First-principles data

Within mBEEF, Hf2IrTa (space group #123) is found to have a density of states within about 0.4 eV of the Fermi level of 0.846 states/eV per atom.

Within DFT-r2SCAN, the point defect Ti_{V} (site 4 of 4) in Ba8O22V7 (space group #166) (substituted fraction x = 1/7) (remark: doubtful: the average over energy may be far from the value at the Fermi level itself, and can even change the other way) is found to have a density of states within about 0.4 eV of the Fermi level of 0.145 states/eV per atom.

Within DFT-HSE06, the point defect Cu_{Pt} (4-fold site) in Al4AuPt3Y2 (space group #115) (substituted fraction x = 1/12) is found to have a density of states within about 0.4 eV of the Fermi level of 0.474 states/eV per atom.

Within DFT-PBEsol, the point defect Pt_{Pd} in Fe2MnNi7Pd2 (space group #115) (substituted fraction x = 1/8) is found to have a density of states within about 0.4 eV of the Fermi level of 0.832 states/eV per atom, a spin polarisation near the Fermi level of -35.03 %, a net spin moment of the cell of 57.38 μB and a largest spin moment on one atom of 3.464 μB.

The point defect Nb_{Ti} in MoS4Ti (space group #187) (25% Nb substitution) was studied in r²SCAN+D3(BJ) (remark: doubtful: the average over energy may be far from the value at the Fermi level itself, and can even change the other way), where its density of states within about 0.4 eV of the Fermi level equals 0.316 states/eV per atom.

Ga substituting for In in CuInSn (space group F-43m) (25% Ga) was studied in DFT-PBEsol (remark: doubtful), where its density of states within about 0.4 eV of the Fermi level equals 0.337 states/eV per atom.

The neutral point defect W_{Nb} in C3NbTaW2 (space group #160) (28 atoms/cell) was studied in DFT-r2SCAN, where its density of states within about 0.4 eV of the Fermi level equals 0.441 states/eV per atom.

Within DFT-PBEsol, Cd substituting for Mg in MgRh4Zn2In (space group P4/mmm) (1 in 4) is found to have a density of states within about 0.4 eV of the Fermi level of 0.572 states/eV per atom.

Within DFT (LDA), Al substituting for B in AlB2-type NbB2 (space group P6/mmm) (12.5% Al) is found to have a density of states within about 0.4 eV of the Fermi level of 0.329 states/eV per atom.

Within r²SCAN+SOC, Au6Ba2Ge3 (space group #189) is found to have a density of states within about 0.4 eV of the Fermi level of 0.386 states/eV per atom.

Within SOGGA, the point defect Pt_{Al} (site 2 of 2) in Al4C5Zr2 (space group #166) (6.25% Pt substitution) is found to have a density of states within about 0.4 eV of the Fermi level of 0.200 states/eV per atom.

The point defect In_{Mg} in antiperovskite CCo3Mg (space group #221) (25% In substitution) was studied in DFT (LDA), where its density of states within about 0.4 eV of the Fermi level equals 0.921 states/eV per atom, its spin polarisation near the Fermi level equals -14.95 %, its net spin moment of the cell equals 2.181 μB and its largest spin moment on one atom equals 0.197 μB.

Within DFT-HSE06, a neutral S interstitial in Cu2Cr3SbS8 (space group R-3m) (28-atom cell) is found to have a density of states within about 0.4 eV of the Fermi level of 0.042 states/eV per atom, a spin polarisation near the Fermi level of -31.68 %, a net spin moment of the cell of 16 μB and a largest spin moment on one atom of 2.921 μB.

Within HISS, L12 Rh3Ta is found to have a density of states within about 0.4 eV of the Fermi level of 0.340 states/eV per atom.

Ag3Pd (space group #59) was studied in HISS, where its density of states within about 0.4 eV of the Fermi level equals 0.199 states/eV per atom.

Ni7Sn8 (space group #10) was studied in DFT-r2SCAN, where its density of states within about 0.4 eV of the Fermi level equals 0.391 states/eV per atom.

Within HISS, the point defect Cl_{O} (4-fold site) in BaNb4O6 (space group #65) (substituted fraction x = 1/18) is found to have a density of states within about 0.4 eV of the Fermi level of 0.153 states/eV per atom.

Within TPSS, a neutral Li interstitial in SnGe11 (space group Pmm2) (24-atom cell) is found to have a density of states within about 0.4 eV of the Fermi level of 0.206 states/eV per atom.

The neutral point defect Cu_{Zn} in AuCu2Zn (space group #123) (32 atoms/cell) was studied in LDA (VWN), where its density of states within about 0.4 eV of the Fermi level equals 0.301 states/eV per atom.

CoPdRh2Sc4 (space group #12) was studied in DFT-r2SCAN, where its density of states within about 0.4 eV of the Fermi level equals 0.550 states/eV per atom.

The point defect Co_{Mn} in theta-MnN (space group #139) (substituted fraction x = 1/16) was studied in DFT-HSE06, where its density of states within about 0.4 eV of the Fermi level equals 0.172 states/eV per atom, its spin polarisation near the Fermi level equals 16.31 %, its net spin moment of the cell equals 2.747 μB and its largest spin moment on one atom equals 4.077 μB.

Within DFT-r2SCAN, the neutral point defect V_{C} in CGe14Sn (space group #156) (64 atoms/cell) is found to have a density of states within about 0.4 eV of the Fermi level of 0.107 states/eV per atom.

A neutral Zn vacancy (site 2 of 2) in NbPt12Zn3 (space group P4/mmm) (32-atom cell) was studied in DFT-r2SCAN, where its density of states within about 0.4 eV of the Fermi level equals 0.688 states/eV per atom.

Within v2-sregTM, NbNiRu2 (space group #123) is found to have a density of states within about 0.4 eV of the Fermi level of 0.815 states/eV per atom.